1. monoclinic HfO2 (P21/c), W(Hf)–La(Hf) pair, in its lowest form at each charge: DFT (r2SCAN) (remark: not checked against measurements) trace of the relaxation volume tensor for q = -1, EF at the VBM 13.1 Å^3, defect relaxation volume in charge state -1 at EF = E_CBM 12.2 Å^3
2. (O2)_i in amorphous In–Ga–Zn–O (In:Ga:Zn = 1:4:1): hybrid DFT (HSE06) (remark: a learned potential made the glass; not checked against measurements, and a related check on crystals missed) σ(U) over sites next to voids 0.47 eV
3. dissociation of adsorbed HCOOH into adsorbed HCOO and H on F-precovered Mo(321) (10.8 F atoms per nm²), 1.11 nm² cell: harmonic transition-state theory on optB88-vdW//rev-vdW-DF2 (remark: the same calculation in rev-vdW-DF2 missed its lab check on clean surfaces' barriers; any barrier to entering the layer is left out) log10 of the unblocked reaction probability per gas-surface encounter at 300 °C (no blocking by the layer) -3.3
4. the aqueous oxidation of the Si-H bond of SiH(SiH3)F-H (a cluster model of silicon) by peracetic acid, 3 further explicit waters, etchant at 1 mol/L, multistep oxidation: PBE0-D3(BJ)/SMD//B3LYP-D4 (remark: this method missed its lab check) free energy of the pre-reaction complex with respect to the isolated reactants at 25 °C 23.3 kJ/mol, relative Gibbs energy of TS1 (Si-O bond forming and H transfer, 25 °C, separated reactants taken as zero) 35.5 kJ/mol, Gibbs free energy change for forming the intermediate adduct from the separated reactants at 25 °C 34.0 kJ/mol, ΔG‡ of TS2 for H transfer with O–H formation, Si–H cleavage and O–O cleavage at 25 °C, measured from the separated reactants 69.5 kJ/mol, Gibbs energy ΔG of the post-reactive complex relative to the reactants at infinite separation (25 °C) -418.0 kJ/mol